At the harmonic transition-state theory on optB88-vdW//rev-vdW-DF2 level, the reaction Ta(CH3O)2* → Ta(CH3O)* + CH3O* on Si-terminated TaSi2(10-12) (remark: the same calculation in rev-vdW-DF2 missed its lab check on barriers) shows a log10 of the forward rate constant in s⁻¹ at 200 °C of 11.4, a log10 of the forward rate constant in s⁻¹ at 300 °C of 11.7, a log10 of the forward rate constant in s⁻¹ at 400 °C of 11.9 and a base-10 logarithm of the per-site reverse rate constant in s⁻¹ at 300 °C and unit coverages of 10.4.
At the transition-state theory with Eckart tunneling on ωB97M-V//ωB97X-D3(BJ) level, the gas-phase protolysis SnCl4 + HCOOH → Sn(HCOO)Cl3 + HCl (remark: this method missed its lab check on rates) shows a log10 of the high-pressure-limit rate constant (cm³ molecule⁻¹ s⁻¹) at 100 °C of -20.7, a log10 of the high-pressure-limit rate constant (cm³ molecule⁻¹ s⁻¹) at 200 °C of -19.3, a log10 of the high-pressure-limit rate constant (cm³ molecule⁻¹ s⁻¹) at 300 °C of -18.3 and a log10 of the high-pressure-limit rate constant (cm³ molecule⁻¹ s⁻¹) at 400 °C of -17.6.
According to RPBE//rev-vdW-DF2, Al(CH₃)₃* → Al(CH₃)₂* + CH₃* on the Al/Co-terminated CoAl(110) surface with 14.3 preadsorbed Al atoms/nm² (lateral cell area: 0.91 nm²) (remark: no saddle, as the path falls straight to the products; DFT didn't follow the whole path; the top lies below the separated reactants or products) has an energy of the highest point on the proposed path relative to the gas-phase reactant of -0.74 eV.
At the ωB97M-V//ωB97X-D3(BJ) level, gaseous RuH(CO)3 (name: tricarbonylhydridoruthenium) shows a Ru 4d character of the added electron's orbital in the geometry-optimised anion of 58 %, a C 2p character of the added electron's orbital in the geometry-optimised anion of 17 %, an O 2p character of the added electron's orbital in the geometry-optimised anion of 13 %, a C 2s character of the added electron's orbital in the geometry-optimised anion of 8 % and a r_rms of the extra electron's orbital in the relaxed anion of 1.7 Å.
According to ωB97M-V//ωB97X-D3(BJ), the gas-phase dissociative ionization e⁻ + MoCl3(OMe) → MoCl3⁺ + OCH3 + 2 e⁻ (remark: not checked against measurements) has a thermodynamic threshold (T = 0 K) of 12.29 eV.
At the DD-r²SCAN level, the point defect Zr(Al) in corundum (Al₂O₃) (most favourable atomic arrangement for each defect charge) (remark: not checked against measurements) shows a relaxation volume ΔV_rel of the -1 charge state, Fermi energy at the valence band edge of 14.5 Å^3 and a relaxation volume ΔV_rel of the -1 charge state, Fermi energy at the conduction band edge of 6.5 Å^3.
According to DFT-r2SCAN, a Zn atom (bonded to 4 O; 3.86 Å from the defect) at interstitial H (charge -1; as H on metal; nearest metals Ga at 1.6 Å, Ga at 2.1 Å, Ga at 2.9 Å, Zn at 3.1 Å and Zn at 3.2 Å) in a-Ga-Zn-O (cation ratio Ga:Zn = 2:1) (remark: such values missed their lab check; a learned potential made the glass; usually not the lowest form at this charge; includes a lasting rearrangement of the glass) has a zinc-67 quadrupolar coupling C_Q of -31.0 MHz and a quadrupole asymmetry parameter η of 0.54.
According to rev-vdW-DF2, CH₃CHCH adsorbed on the Co/Si termination of CoSi₂(110) has a net Bader charge of the adsorbate of -0.79 e, a work function change upon adsorption at one adsorbate per 1.21 nm² of -0.38 eV and a highest harmonic vibrational frequency of the adsorbate of 3023 cm^-1.
According to HSE06 on r²SCAN+rVV10 geometries, wurtzite Ga0.75Sc0.25N with Lu on 16.7% of the cation sites (stress-free, one quasi-random Ga28Sc12Lu8N48 cell, uniform polarization reversal through the layered hexagonal structure) (remark: not checked against measurements) has an activation barrier for ferroelectric switching of 164.0 meV per formula unit.
At the DFT-HSE06 level, the Hᵢ–O(C) pair in 4H-SiC [P6₃mc] (4H polytype, charge 0, spin 1/2, on the quasi-cubic site of C, about C1 symmetry, nucleus: Si with 1 H at 1.74 Å and 3 C at 1.86 to 1.89 Å, with the most spin) (remark: this charge is never the stable one; the isotropic part lacks core polarization) shows an isotropic part of the ²⁹Si hyperfine tensor of -438 MHz and an anisotropic HF interaction constant b for ²⁹Si (defined by A∥ = a + 2b) of -48.7 MHz.
According to rev-vdW-DF2, SiH₄ adsorbed on Cl-precovered Ru(0001) with 6.9 Cl atoms per nm² (lateral cell area: 1.02 nm²) (remark: it may split as it lands) has a net Bader charge of the adsorbate of 0.35 e, a change in surface work function after adsorption of 0.29 eV and a highest harmonic vibrational frequency of the adsorbate of 2216 cm^-1.
According to rev-vdW-DF2, the elementary step cyclo[CH₂CH₂CH₂CHCH]* → cyclo[CH₂CH₂CHCHCH]* + H* on the Mo(110) surface (remark: this method missed its lab check) has an intrinsic activation energy of the surface step, from the adsorbed reactant of 0.34 eV and a transition-state energy relative to the gas-phase reactant of -1.49 eV.